* 4H-ZnS (P63mc, no. 186): GW (G0W0@HSE06) computed band gap 3.94 eV [lab value: band gap 3.85 eV (4H)]
* SnCl3 (C2/m), at 6 GPa: r²SCAN+D3(BJ) (remark: doubtful: the cells may differ in a second way, such as a distortion that only some of them made, so their differences needn't come from the stated change) lowest optical phonon at the zone centre (negative if imaginary) 13.66 cm⁻¹
* cubic BiYF6 (Fm-3m, no. 225): r²SCAN+D3(BJ)-ATM hole mass (harmonic mean over directions) 0.804 m_e
* trigonal BiGa2Al3As6 (P3m1, no. 156): hybrid DFT (HSE06) volume 24.7 Å³ per atom
* tetragonal Mg3Cu2Sn (P4/mmm, no. 123): PET-OMAD-S (machine-learned potential) energy of formation -0.09 eV per atom
* orthorhombic Pd3Ag (Pmm2, no. 25): HSEsol+SOC density of states within about 0.2 eV of the Fermi level 0.674 states/eV per atom, mean Fermi velocity 4.154 10⁵ m/s
* tetragonal Cs4RbAgO2Te (P4/mmm, no. 123): DFT (PBEsol) (remark: doubtful) mean electronic relative permittivity 3.742, long-wavelength refractive index (mean over directions) 1.934
* tetragonal Ag2CuSbTe4 (I-42m, no. 121): mTASK density of states within about 0.2 eV of the Fermi level 0.255 states/eV per atom
* tetragonal Ag3AuAl4 (P4/mmm, no. 123): PET-OMat-S (machine-learned potential) volume 17.1 Å³ per atom
* tetragonal Pd2AgAl (P4/mmm, no. 123): hybrid DFT (HSE06) energy of formation -0.75 eV per atom
* tetragonal MgCu2GeTe4 (I-42m, no. 121), at p = 2 GPa: DFT (LDA) volume 26.3 Å³ per atom
* trigonal Cd2HgS2Te (P3m1, no. 156): DFT (r2SCAN) energy of formation -0.51 eV per atom